Computed values

an O vacancy in amorphous Ga-Zn oxide (Ga:Zn = 1:1) (162-atom sample no. 1) was studied in HSE06 + transition-state theory with r2SCAN prefactors (remark: a learned potential made the glass; not checked against measurements), where its log10 of the diffusion pre-exponential factor D_0 in cm²/s, charge state +2, 100 to 400 °C equals -0.5.

Within LAK ΔSCF on r2SCAN geometries, an added O atom (bonded to 4 Ta at 1.99 to 2.07 Å; 3.2 Å into the electrode from the electrode's outer plane) at interstitial O (3.2 Å into the electrode from the electrode's outer plane) in a stack of TaN(001)/amorphous HfO₂/TaN(001) with an excess of 4.8 O atoms nm⁻² (remark: atoms' shifts narrowly missed their lab check; one small model of the interface; the stack has a lower, rebuilt form; includes a wider rearrangement of the stack) is found to have a Fermi-level-referenced O 1s binding energy (calibrated with one measured line) of 531.34 eV.